First-principles data

Task: estimate the r2SCAN result for CuTi4S8 (space group F-43m).
Answer: reflectivity (450 nm) 29 %, reflectivity (550 nm) 38 %, reflectivity (633 nm) 32 % and reflectivity (650 nm) 35 %